1. A7 Sb, +3% shear strain between [11-20] and [0001]: r2SCAN+D3(BJ) nearest-neighbor distance averaged over all atoms 2.907 Å, minimum first-shell distance around Sb 2.907 Å, first-shell Sb bond distance (max.) 2.932 Å
2. cubic ScAu2Zn (space group Fm-3m): PBEsol elastic modulus C44 39.82 GPa, Poisson's ratio (Hill) 0.411, longitudinal sound speed in the polycrystalline material 3.590 km/s, shear sound speed (polycrystalline) 1.393 km/s, Debye temperature from elastic constants 183.0 K